gaseous Mg(NH2)(NEt2)⁻, doublet, anion of: amido(diethylamido)magnesium / ωB97X-D3(BJ) / vibrational zero-point energy 4.385 eV
Mo3Si (space group Pm-3n, cubic), point defect V_{Mo} / PBEsol + defect scattering theory (remark: not checked against measurements) / specific residual resistivity (dilute limit) 22.3 μΩ cm per at.%